Calculated properties

- amorphous InGaZnO$_{4}$, In atom (bonded to 5 O; to 6 O without the defect; 2.75 Å from the defect) at an O vacancy holding one H (charge -1; as H on metal; the missing O was bonded to 1 In and 3 Ga; nearest metals Ga at 2.0 Å, Ga at 2.2 Å, Ga at 2.5 Å, In at 2.5 Å and In at 2.9 Å): r2SCAN (remark: such values missed their lab check, which had only other elements; a learned potential made the glass; metals trap two of the electrons, and in HSE06 such forms are almost never as stable as charge +1) ¹¹⁵In C_Q 309 MHz, asymmetry parameter η of the electric field gradient tensor 0.55
- thermal ALD of Ru on Ru(0001) from Ru(EtCp)(dmpd), then O2, then CH3OH, doses: 10 Pa for 2 s then 100 Pa for 10 s then 100 Pa for 10 s, with 5 s purges, dmpd: 2,4-dimethylpentadienyl: a mean-field microkinetic model on r2SCAN+rVV10//rev-vdW-DF2 (worse than guessing on published processes) (remark: this model missed its lab check; the model has no sink for the precursor's carbon, so any that stays limits growth; self-limited growth) net areal density of Ru atoms added per cycle at 300 °C 1.3 atoms/nm², net areal density of Ru atoms added per cycle at 400 °C 0.72 atoms/nm²
- SiGe (F-43m) with Sb on 6.25% of the Si sites (1.5×10²¹ cm⁻³), ordered alloy, periodic array of neutral dopants, at the undoped r2SCAN lattice, no spin-orbit coupling: LAK on r2SCAN geometries (remark: the same calculation in HSE06 missed its lab check; the sampled k-points may miss some valleys) Fermi energy measured from the top of the valence band 1.418 eV, m*$_{opt}$ (electrons) 0.407 m_0, bare plasma frequency ω$_{p}$ 2.23 eV
- indium zinc oxide (amorphous, 1 In per 3 Zn), Zn atom (bonded to 4 O at 1.87 to 2.05 Å), defect-free, quenched sample 3: HSE06 on r2SCAN geometries (remark: such values missed their lab check; a learned potential made the glass) zinc-67 quadrupolar coupling C_Q -28.6 MHz
- substitutional W on the Al site at the Σ3 (111)[1$\bar{1}$0] symmetric tilt grain boundary of CsCl-type NiAl, substituting for Al 1.8 Å from the boundary plane, one solute atom per 0.57 nm²: r2SCAN (remark: not checked against measurements) energy of the segregated solute minus that of the solute on a substitutional site in bulk NiAl -0.46 eV
- tetragonal strontium titanate, vacancy-H pair (Vac$_{Sr}$–H$_{i}$), charge 0, spin 1/2, about C1 symmetry, nucleus: O with 2 Ti at 1.88 to 1.98 Å and 3 Sr at 2.70 to 2.78 Å, 2.76 Å from the atom with the most spin: DD-PBE0 on HSE06 geometries (remark: this charge is never the stable one; some of the distortion may be the host's own) ¹⁷O hyperfine coupling (A$_{xx}$ + A$_{yy}$ + A$_{zz}$)/3 -5.91 MHz, ¹⁷O axial hyperfine parameter b with A∥ = a + 2b -8.02 MHz, Voronoi atomic spin population ρ 0.047 electrons
- reaction IrCl3* + Si* → IrCl2* + SiCl* on Si-terminated IrSi(011) (axes b < a < c): harmonic transition-state theory on RPBE//rev-vdW-DF2 (remark: the surface itself rearranges; a lower path, on which other bonds change too, may exist; the path may not begin at the reactant's pose) log10 of the site-normalized backward rate constant in s⁻¹ at unit coverages, 300 °C 4.0
- gas-phase reaction In(tfac)3 → In(tfac)2 + tfac, tfac: trifluoroacetylacetonato: ωB97M-V//PBE0-D3(BJ) (remark: not checked against measurements) reaction enthalpy for bond cleavage at 298 K 378.9 kJ mol⁻¹, ΔG$_{rxn}$ at 298 K and 1 bar 314 kJ mol⁻¹, ΔG$_{rxn}$ at 500 K and 1 bar 267 kJ mol⁻¹, ΔG$_{rxn}$ at 700 K and 1 bar 221 kJ mol⁻¹
- N on O's site in amorphous In-Zn oxide (In:Zn = 1:2), at an O site originally bonded to Zn at 1.93 Å, Zn at 2.07 Å, Zn at 2.07 Å, Zn at 2.15 Å, Zn at 2.16 Å: HSE06 (relaxed in HSE06) (remark: a learned potential made the glass; not checked against measurements, and a related check on crystals missed; one site in one model) (+1/0) level's depth below the conduction band minimum 0.59 eV, (0/−1) level's depth below the conduction band minimum 0.84 eV, (+1/−1) level relative to the valence band maximum 1.38 eV, (+1/0) level relative to the valence band maximum 1.51 eV, (0/−1) level relative to the valence band maximum 1.25 eV
- wurtzite AlN with La replacing Al at the 180° domain wall on (11$\bar{2}$0), the armchair inversion boundary, charge 0, one defect per 107 Å² of wall: r2SCAN+rVV10 (remark: not checked against measurements) abs(E$_{domain}$ 1 − E$_{domain}$ 2) of the defect 0.000 eV
- MoO2Cl2 adsorbed on Si(111), with one H on each top Si atom, coverage 0.87 per nm², intact: RPA+rSE@PBEsol//r2SCAN+rVV10 (remark: not checked against measurements; at best metastable, as a reacted form is lower in r2SCAN+rVV10) binding energy to the surface (negative if bound) -0.34 eV
- a single W adatom on monolayer MoTe2: rev-vdW-DF2 (remark: the same calculation in r2SCAN+rVV10 missed its lab check on barriers; the adatom is metastable, as it's lower once it enters or rearranges the surface; it may sink or react before it hops) minimum activation energy for surface diffusion by hopping 0.434 eV
- cyclo[C(CHCH$_{3}$)CHCHCHCH]* → cyclo[C(CHCH$_{2}$)CHCHCHCH]* + H* on Mo(110): rev-vdW-DF2 (remark: this method missed its lab check) intrinsic activation energy of the surface step, from the adsorbed reactant 0.33 eV, apparent activation barrier, referenced to the gas-phase reactant -3.38 eV
- quartz (silica) (space group P3$_{2}$21), As-vacancy pair (As$_{Si}$–Vac$_{O}$), net spin 0 μB at charge +1 and 1 μB at charge 0, in a metastable form at charge 0: DD-r2SCAN (remark: such values missed their lab check) energy released on relaxing charge state +1 from the equilibrium geometry of charge state 0 to its own 3.15 eV
- Cl + Nb system (two neutral atoms in free space), lowest electronic state found, relative to the separate atoms: scalar-relativistic LDA (remark: not checked against measurements) interatomic potential at 2 Å -4.610 eV
- gallium zinc oxide (amorphous, 1 Ga per 5 Zn), O atom (bonded to 1 Ga and 3 Zn; 3.40 Å from the defect) at interstitial H (charge +1; as a hydroxyl; nearest metals Zn at 2.3 Å, Zn at 2.4 Å, Zn at 2.5 Å, Zn at 2.7 Å and Zn at 3.0 Å): LAK on r2SCAN geometries (remark: such values missed their lab check; a learned potential made the glass) ¹⁷O C_Q -3.74 MHz
- CNH$_{2}$* → CNH* + H* step on the Si-terminated RhSi(011) slab (MnP prototype, axes b < a < c): harmonic transition-state theory on rev-vdW-DF2 (remark: this method missed its lab check on barriers) log10(k$_{f}$/s⁻¹) at 200 °C 3.9, log10(k$_{f}$/s⁻¹) at 300 °C 5.5, log10(k$_{f}$/s⁻¹) at 400 °C 6.6, log10 of the site-normalized backward rate constant in s⁻¹ at unit coverages, 300 °C 4.4
- bixbyite In$_{2}$O$_{3}$(111) with 3.4 bridging OH nm⁻², after F substitution of 2.3 OH nm⁻², removal of one surface atom as InF3(g), 1.78 nm² cell: RPBE//r2SCAN+rVV10 (remark: not checked against measurements; an upper bound) ΔE$_{rem}$ (minimum over sites found, any ligands supplied by the surface) 6.51 eV
- indium gallium oxide (amorphous, 1 In per 1 Ga), O vacancy (charge +1; the missing O was bonded to 3 In and 1 Ga; nearest metals In at 1.9 Å, In at 2.1 Å, Ga at 2.4 Å, In at 2.6 Å and In at 3.8 Å): r2SCAN (remark: not checked against measurements; a learned potential made the glass; this form is never the stable one in HSE06) square root of the second central moment of the full EPR spectrum due to In, Ga and H hyperfine interactions 323.6 mT, standard deviation of the full EPR spectrum due to In, Ga and H hyperfine splittings excluding the largest-contributing nucleus 40.6 mT, normalized participation ratio of the spin density (~180-atom cell) 0.045
- Si–O bond scission by H$_{3}$PO$_{4}$(aq) at SiF$_{2}$-O in the SiF$_{2}$O(SiH$_{2}$O)$_{2}$ ring model of strained SiO$_{2}$, 3 further explicit waters, etchant at 1 mol/L, an alternative to the lowest path found, associative path: ωB97M-V/C-PCM//B3LYP-D4 (remark: this method missed its lab check) overall free-energy barrier ΔG‡ (25 °C, largest climb from the reactants or any earlier minimum) 55.0 kJ mol⁻¹
- bare Co(0001), reaction Ru(tmm)(CO)3 → Ru(tmm)(CO)2* + CO* (Ru(tmm)(CO)3 = tricarbonyl(trimethylenemethane)ruthenium) at a full inhibitor layer of acetic acid (bound by AcOH → C2H3O2* + ½ H2; 6.8 per nm²), 1.47 nm² cell, gas at 10 Pa: transition-state theory on optB88-vdW//r2SCAN+rVV10 (remark: not checked against measurements; a structure isn't fully relaxed; a surface atom is drawn up, over an unknown barrier; from a constrained structure, not a true saddle; the final products' energy is unknown; the inhibitors move aside, over an unknown barrier; with estimated vibrations) log10 of the net turnover frequency in s⁻¹ at 150 °C, neglecting competing reactions -31.3, log10 of the net turnover frequency in s⁻¹ at 250 °C, neglecting competing reactions -25.6, log10 of the net turnover frequency in s⁻¹ at 350 °C, neglecting competing reactions -21.6
- gaseous PtCl2(PMe3)2: ωB97M-V//PBE0-D3(BJ) spin multiplicity of the ground state 1
- β-Si$_{3}$N$_{4}$(0001) with 6.0 × 10¹⁴ cm⁻² OH and 6.0 × 10¹⁴ cm⁻² NH, reaction O-H* + Ru(EtCp)2 → O-Ru(EtCp)* + EtCpH (Ru(EtCp)2 = bis(ethylcyclopentadienyl)ruthenium) at a full inhibitor layer of bis(dimethylamino)dimethylsilane (bound by SiMe2(NMe2)2 + H* → SiC4H12N* + C2H7N; 2.0 per nm²), less one molecule per cell,, 1.50 nm² cell, gas at 10 Pa: transition-state theory on r2SCAN+rVV10 (remark: not checked against measurements; the slab has a lower form; with estimated vibrations) E$_{a}$,des of the gaseous product at 250 °C (Arrhenius) 1.52 eV, log10 of the pre-exponential of the product desorption step in s⁻¹ at 250 °C 19.7, common logarithm of k$_{des}$ in s⁻¹ for the volatile product at 250 °C 5.0
- gas-phase dissociative electron attachment e⁻ + MoPhF5 → MoF5⁻ + Ph: B2GP-PLYP-D3(BJ)//ωB97X-D3(BJ) (remark: not checked against measurements) E$_{th}$ (thermochemical, 0 K) -1.59 eV
- interfacial O in the Al(111)/Ti-TiN(111) coincidence interface (Ti-terminated TiN), one solute atom per 0.90 nm², matched at 13:12 surface cells, rotated by 16.1°, TiN strained by -1.7% and -1.7%: r2SCAN (remark: not checked against measurements; an idealized interface, with no sites tried inside the TiN; the fracture surfaces are metastable; the conductor would break within itself first) E$_{FS}$^seg, bulk Al interstitial site to TiN fracture surface (negative if bound) -1.96 eV
- (001)Si/SiO$_{2}$ structure (model no. 3), O atom (bonded to 2 Si at 1.62 to 1.63 Å with an angle of 148°; 3.0 Å from the defect's centre; 1.1 Å into the amorphous SiO2 from the interface) at a Si dangling bond (backed by three Si, a model of the Pb1 centre) with added F (charge 0; 0.2 Å into the Si from the interface) in a stack: HSE06 (remark: one small model of the interface) O IAO charge (ground state) -0.91 e
- Ni(dmap)2 adsorbed on Ni(111), dmap: 1-dimethylamino-2-propoxide: optB88-vdW//rev-vdW-DF2 (remark: the same calculation in rev-vdW-DF2 missed its lab check on binding energies) harmonic-oscillator adsorption free energy at 10 Pa, 200 °C -1.16 eV, harmonic-oscillator adsorption free energy at 10 Pa, 300 °C -0.87 eV, harmonic-oscillator adsorption free energy at 10 Pa, 400 °C -0.59 eV
- gaseous IrF2⁻, triplet, anion of: iridium difluoride: ωB97X-D3(BJ) harmonic frequency 1 of 4 (lowest to highest) 176 cm-1, harmonic frequency 2 of 4 (lowest to highest) 177 cm-1, harmonic frequency 3 of 4 (lowest to highest) 579 cm-1, harmonic frequency 4 of 4 (lowest to highest) 590 cm-1
- 4H-silicon carbide (space group P6$_{3}$mc), substitutional Te impurity at the C site, on the 2a site with 4 Si neighbours at a mean 1.89 Å: DD-RSH-CAM (remark: this charge state isn't settled) nearest-neighbour Te–Si distance, charge state +2 2.34 angstrom, displacement of Te from the lattice site in charge state +2 0.07 angstrom, nearest-neighbour Te–Si distance, charge state 0 2.36 angstrom, displacement of Te from the lattice site in charge state 0 0.05 angstrom
- gas-phase ligand exchange between MoO$_{2}$Br$_{2}$ and SiH$_{2}$I$_{2}$ to form MoO$_{2}$BrI and SiH$_{2}$BrI: PW6B95-D3(BJ)//ωB97X-D3(BJ) (remark: not checked against measurements) 298 K reaction enthalpy -6.3 kJ mol⁻¹
- AlN(10-10), with one F on each top Al and one H on each top N, surface Al atom (bonded to 4 N; 2.4 Å below the surface's top heavy atom; one of 6 alike): r2SCAN ΔSCF on r2SCAN+rVV10 geometries (remark: its lab check passed, but had no case like this; its calibration, in a metal, may not carry over) Al 2p3/2 XPS binding energy on the vacuum scale with single-line experimental calibration 80.26 eV
- adsorbate-free CoSi$_{2}$(111) cut to expose an intact Si-Co-Si sandwich layer, C atom (bonded to H, N and C, and to Si of the surface) of intact adsorbed pyrrole, coverage 0.91 per nm²: PBEsol ΔSCF on r2SCAN+rVV10 geometries (remark: not checked against measurements) core-level C 1s binding-energy shift (relative to C bonded to H, N and C in gaseous pyrrole, after adding the adsorbate-free surface's work function) -0.16 eV